slab model of the monoclinic HfO2 (001) surface (P21/c, free-standing, 6 cation layers), with 2 HCl taken up on each face per 26 Å² cell; HSE06 on r2SCAN+rVV10 geometries (remark: not checked against measurements; sensitive to the arrangement of H); vacuum-level difference ΔE_vac between the two sides (absolute value): 0.00 eV; IE shift vs. bare film (from bulk Ev, avg. of both faces): 1.20 eV
slab model of the monoclinic Hf0.5Zr0.5O2 (-101) surface (P21/c, free-standing, 8 cation layers), Hf and Zr in alternate planes, with 3 HF taken up on each face per 35 Å² cell; r2SCAN on r2SCAN+rVV10 geometries (remark: not checked against measurements; sensitive to the arrangement of H); vacuum-level difference ΔE_vac between the two sides (absolute value): 0.00 eV
unsupported slab model of β-Ga2O3(-201) built from 6 cation layers of the C2/m crystal, indexed on a 12.2 × 3.0 × 5.8 Å cell, 2×1 cell, with 1 NH3 taken up on each face per 45 Å² cell; PBEsol on r2SCAN+rVV10 geometries (remark: not checked against measurements; sensitive to the arrangement of H); vacuum-level difference ΔE_vac between the two sides (absolute value): 0.04 eV
substrate-free alpha-Al2O3 film (R-3c corundum) with (10-10) orientation and 12 layers of cations, indexed on a 4.8 × 4.8 × 13.0 Å cell, with 3 NH3 taken up on each face per 62 Å² cell; PBEsol on r2SCAN+rVV10 geometries (remark: not checked against measurements; sensitive to the arrangement of H); vacuum-level difference ΔE_vac between the two sides (absolute value): 0.00 eV
a free-standing (100) film of 8 cation layers cut from rock salt (Fm-3m) MgO, 2×2 cell, with 2 HF taken up on each face per 35 Å² cell; r2SCAN on r2SCAN+rVV10 geometries (remark: not checked against measurements; sensitive to the arrangement of H); vacuum-level difference ΔE_vac between the two sides (absolute value): 0.00 eV
a free-standing (-111) film of 5 cation layers cut from monoclinic (P21/c) ZrO2, with 1 NH3 taken up on each face per 44 Å² cell; PBEsol on r2SCAN+rVV10 geometries (remark: not checked against measurements; sensitive to the arrangement of H); vacuum-level difference ΔE_vac between the two sides (absolute value): 0.00 eV
a free-standing (112) film of 6 cation layers cut from anatase (I41/amd) TiO2, with 1 × (O replaced by NH) on each face per 29 Å² cell; r2SCAN on r2SCAN+rVV10 geometries (remark: not checked against measurements; sensitive to the arrangement of H); vacuum-level difference ΔE_vac between the two sides (absolute value): 0.01 eV
free-standing (101)-cut membrane of rutile-structured GeO2 (P42/mnm) comprising 6 cationic layers, 2×1 cell, with 5 H2O taken up on each face per 46 Å² cell; LDA on r2SCAN+rVV10 geometries (remark: not checked against measurements; some molecules are loosely bound and turn easily; sensitive to the arrangement of H); vacuum-level difference ΔE_vac between the two sides (absolute value): 0.00 eV